First-principles data

MoCu2O4 (Cmc21)
functional: r2SCAN+U
formation energy per atom: -1.3 eV/atom

Zn3Ni4Te (P4/nmm)
functional: r²SCAN
rigidity modulus: 32 GPa
elastic modulus (E): 79 GPa

ordered Ga0.25Al0.75N (P63mc)
functional: rev-vdW-DF2
theoretical density: 3.96 g/cm³
E_compound − E_competing phases: 3 meV/atom

PrRuSi (P4/nmm)
functional: r²SCAN
formation energy per atom: -0.8 eV/atom